Compound & Symmetry & System & Theory & Remark & Result \\
\hline
polar orthorhombic ZrO$_{2}$ (space group 29) with cation-site Gd at 6.25% and compensating O vacancies on 1.56% of the O sublattice & - & (111) thin film, in-plane biaxial strain +2%, one Zr$_{30}$Gd$_{2}$O$_{63}$ quasirandom supercell, homogeneous ferroelectric switching along the Pbcm path in which O²⁻ penetrates the cation planes & r2SCAN+rVV10 & - & average displacement of the anions with respect to the cations 0.800 Å; path-averaged Z* per anion -2.00 e \\
OH-terminated α-cristobalite SiO$_{2}$(101) with 4.9 single Si-OH groups per nm² & - & band of the antisymmetric C-H stretch of CH3 bonded to Si (4 modes per cell) at the reacting site after the step O-H* + SiMe3Cl → O-SiMe2Cl* + CH4, 1.6 nm² surface cell & r2SCAN+rVV10 & not checked against measurements; the product may have lower forms & IR intensity per cell from the dynamic dipole normal to the surface 4.6 km/mol \\
low-density amorphous InGaZnO$_{4}$ (4.75 g/cm³) & - & O atom (neighbours Ga at 1.89 Å (which has 4 O), In at 2.10 Å (5 O), In at 2.11 Å (4 O); 3.02 Å from the defect) at an O vacancy (charge +1; the missing O was bonded to 1 In and 2 Ga; nearest metals In at 1.8 Å, Ga at 1.8 Å, Ga at 2.8 Å, Ga at 3.2 Å and Zn at 3.6 Å) & HSE06 on r2SCAN geometries & a learned potential made the glass; this form is never the stable one in HSE06 & s-projected atomic spin population (PAW sphere) 0.010 electrons; p-projected spin density integrated over the atomic PAW sphere 0.053 electrons \\
the reaction RuF* + H* → Ru* + HF* on Ru(0001) & - & - & optB88-vdW//rev-vdW-DF2 & this method puts whole depositions too far uphill & ΔE of reaction with adsorbates at infinite separation 1.47 eV \\
amorphous In-Ga-Zn oxide (In:Ga:Zn = 5:1:6) & - & Zn atom (neighbours O at 1.95, 1.96 and 1.97 Å; H at 1.75 and 1.85 Å; nearest metal Zn at 3.01 Å; 1.75 Å from the defect) at an O vacancy holding two H (charge +1; as two H on metals; the missing O was bonded to 4 Zn; nearest metals Zn at 1.8 Å, Zn at 1.9 Å, Zn at 1.9 Å, Zn at 2.1 Å and Ga at 3.5 Å) & HSE06 on r2SCAN geometries & a learned potential made the glass; the structure isn't a minimum in HSE06; the isotropic part lacks core polarization; this form is never the stable one in HSE06 & ⁶⁷Zn Fermi contact coupling constant -49.4 MHz; smallest-magnitude ⁶⁷Zn A-tensor principal component -34.4 MHz; intermediate-magnitude principal component of the zinc-67 hyperfine interaction -55.0 MHz; ⁶⁷Zn hyperfine tensor eigenvalue of greatest magnitude -58.9 MHz \\
gas-phase ion-pair process e⁻ + AlH$_{2}$(OH) → AlH$_{2}$⁺ + OH⁻ + e⁻ & - & - & PBE0-D3(BJ)//ωB97X-D3(BJ) & not checked against measurements & reaction threshold energy from thermochemistry at 0 K 10.93 eV \\
gas-phase dissociative electron attachment e⁻ + c-C4H6F2 → C4H6F⁻ (SMILES F[C]1CCC1) + F & - & parent molecule: 1,1-difluorocyclobutane & B2GP-PLYP-D3(BJ)//ωB97X-D3(BJ) & not checked against measurements & reaction threshold energy from thermochemistry at 0 K 4.87 eV \\
SiHOCH(CH$_{2}$N(CH$_{3}$)$_{2}$)(CH$_{3}$)_ad → SiOCH(CH$_{2}$N(CH$_{3}$)$_{2}$)(CH$_{3}$)_ad + H_ad on NiSi$_{2}$(111) (Si termination) & - & - & r2SCAN+rVV10//rev-vdW-DF2 & the same calculation in rev-vdW-DF2 missed its lab check & energy barrier for the surface reaction from the adsorbed initial state 0.32 eV \\
Si$_{3}$Ge in the P-4m2 structure with 0.694% substitution of Si by B (2.5×10²⁰ cm⁻³) & - & ordered alloy, periodic array of neutral dopants, site beside 4 Si, at the undoped r2SCAN lattice, site symmetry -42m, no spin-orbit coupling & TASK on r2SCAN geometries & the same calculation in HSE06 missed its lab check; another form is close in energy, and other methods may prefer it & computed hole-induced band gap change in the pristine host (jellium model, equal carrier density) 0.006 eV; m*$_{h}$,opt of the undoped host at matched carrier density with jellium compensation 0.287 m₀; unscreened plasma energy of the undoped host at the same hole concentration with a jellium background 1.10 eV \\
oxygen vacancy in amorphous In–Ga–Zn–O (In:Ga:Zn = 5:1:3) & - & structure 1, 168 atoms per cell & HSE06 + transition-state theory with r2SCAN prefactors & a learned potential made the glass; not checked against measurements; a lower path may be missing & defect diffusivity at 100 °C in charge state +2, as log10(D in cm²/s) -19.2; defect diffusivity at 200 °C in charge state +2, as log10(D in cm²/s) -15.8; defect diffusivity at 300 °C in charge state +2, as log10(D in cm²/s) -13.5; defect diffusivity at 400 °C in charge state +2, as log10(D in cm²/s) -12.0 \\
reactant complex of the gas-phase reaction HfCpCl3 + SiH3NHSiH3 → Hf(N(SiH3)2)CpCl2 + HCl & - & singlet; second reactant: a molecular model of an imide bridge; surface modeled: silicon nitride & ωB97X-D3(BJ) & - & entropy change from the isolated reactants at 298 K and 1 bar -214.0 J/(mol K); overall charge on the first reactant's atoms by Hirshfeld (stockholder) partitioning -0.05 e \\
wurtzite-structure AlN containing 16.7 at.% gallium and 16.7 at.% gadolinium relative to total cations & - & fully relaxed, single Al$_{32}$Ga$_{8}$Gd$_{8}$N$_{48}$ SQS & r2SCAN+rVV10 & - & mean Born effective charge of aluminum at right angles to the c axis 2.61 e; average Born effective charge of Al along the c axis 2.72 e; mean Born effective charge of gallium at right angles to the c axis 2.62 e; average Born effective charge of Ga along the c axis 2.76 e; mean Born effective charge of gadolinium at right angles to the c axis 3.23 e; average Born effective charge of Gd along the c axis 3.37 e \\
bare amorphous HfO$_{2}$ surface & - & etch step *HfBr3 + HBr(g) → *HfBr3-Br + H (on 1 O) (HBr splitting its H-Br bond; once the site has reacted with 3 HBr), 1.19 nm² supercell & rev-vdW-DF2//r2SCAN+rVV10 & not checked against measurements; one patch of a glass that a learned potential made & adsorption energy of the unreacted molecule (negative = exothermic) -0.24 eV \\
Ta(CH$_{3}$O)$_{5}$/Al$_{3}$Ta(110) (Al termination, CH$_{3}$ precoverage 7.5 nm⁻²) & - & supercell area of 1.86 nm² & rev-vdW-DF2 & a rough estimate, and no saddle; the path's top lies elsewhere & ΔE$_{pen}$ of the molecule through the layer, relative to the free gas-phase molecule 0.64 eV \\
aqueous-phase ligand exchange between [TaO(OH)$_{3}$(H$_{2}$O)$_{2}$] and H$_{2}$O$_{2}$ yielding [Ta(O$_{2}$)(OH)$_{3}$(H$_{2}$O)$_{2}$] + H$_{2}$O & - & ligand, in any protonation state: peroxide & ωB97M-V/SMD//B3LYP-D4 with 12 explicit outer waters & not checked against measurements, and ωB97M-V/SMD's mean absolute error on binding constants is 1.8 log units & logarithmic equilibrium constant log K at 25 °C 3.2; standard reaction free energy ΔG° at 25 °C -18.0 kJ/mol \\
a shorted capacitor of wurtzite Al0.67Sc0.33N (0001) between Pt(111) electrodes & - & 8 cation planes thick, ordered alloy with zigzag chains of the rarer cation, fcc Pt strained to fit the film, abrupt single-domain model, with 1/3 H added for each outermost cation at its top interface & r2SCAN+rVV10 & not checked against measurements & difference in average electron barrier height of the two interfaces (polarization up minus down) -0.08 eV; energy per unit area for upward polarization relative to downward 0.21 J m-2; V$_{TE}$ at which both polarities are equally favorable in energy (first-order estimate) -0.10 V \\
intermetallic NiAl & No. 221 & free-standing (111) nanofilm (thickness 1.07 nm), 13 atomic layers thick, Al-terminated top and bottom, top side covered with 7.1 ordered N adatoms per nm², current in the [1-21] direction at 300 K & RPBE on rescaled r2SCAN geometries & not checked against measurements & ballistic conductance per width G/W at -0.2 eV relative to the Fermi level 9.17 G₀/nm; ballistic conductance per width G/W at -0.1 eV relative to the Fermi level 9.91 G₀/nm; ballistic conductance per width G/W at +0.1 eV relative to the Fermi level 8.31 G₀/nm; ballistic conductance per width G/W at +0.2 eV relative to the Fermi level 7.65 G₀/nm \\
AlCl3 on Si0.5Ge0.5(100) with Si–OH and Ge–H on every dimer, arranged on alternate sides of the row & - & coverage 0.82 per nm², intact & RPA+rSE@PBEsol//r2SCAN+rVV10 & not checked against measurements; one random arrangement of the alloy; counts from the monomer, though the vapour can be largely dimers & electronic adsorption energy ΔE$_{ads}$, exothermic negative -1.87 eV \\
monoclinic ZrO$_{2}$ & - & F–Ge complex (FO–GeZr), charge -1, on the O site with 3 Zr at 2.05 to 2.16 Å, atom: Zr with 6 O at 2.05 to 2.25 Å and 1 F at 2.21 Å, 2.2 Å from the defect & HSE06 ΔSCF on r2SCAN geometries & such values missed their lab check, which had only other elements & ΔE$_{B}$(Zr 3d) relative to the perfect crystal -0.09 eV \\
interstitial O$_{2}$ molecule in a-InZnO with In:Zn = 2:1 & - & site next to a void, relaxing at q = 0 to triplet O$_{2}$ with no O–metal bonds, Fermi level at the CBM, referenced to gas-phase O$_{2}$ & HSE06 (relaxed in HSE06) & a learned potential made the glass; not checked against measurements, and a related check on crystals missed; without dispersion; one site in one model & formation energy in charge state 0 1.54 eV; formation energy in charge state -1 0.71 eV; formation energy in charge state -2 0.48 eV \\
anatase TiO$_{2}$/GeO$_{2}$ (100) superlattice & - & alternating 1 and 1 cation layers, stress-free, space group P21/m & HSE06 on r2SCAN+rVV10 geometries & not checked against measurements & computed E$_{gap}$ 3.79 eV \\
gaseous TaF4(OtBu) & - & name: (tert-butoxo)tetrafluorotantalum & B2GP-PLYP-D3(BJ)//ωB97X-D3(BJ) & not checked against measurements; an electronic state is unsure & vertical IE 11.73 eV \\
gas-phase dissociative ionization e⁻ + RhCp(C2H4)(CO) → RhCp(CO) + C2H4⁺ + 2 e⁻ & - & - & ωB97M-V//ωB97X-D3(BJ) & not checked against measurements; a ground state's spin is unsure & reaction threshold energy from thermochemistry at 0 K 12.12 eV \\
β-Si$_{3}$N$_{4}$ & - & P–O complex (P$_{Si}$–O$_{i}$), charge 0, spin 1/2, about Cs symmetry, nucleus: Si with 4 N at 1.73 to 1.74 Å, 3.35 Å from the atom with the most spin, mean of 2 alike & DD-PBE0 on HSE06 geometries & the isotropic part lacks core polarization & ²⁹Si a$_{iso}$ 2.44 MHz; axial spin-dipolar term b of the ²⁹Si A-tensor (A∥ = a$_{iso}$ + 2b) -0.60 MHz \\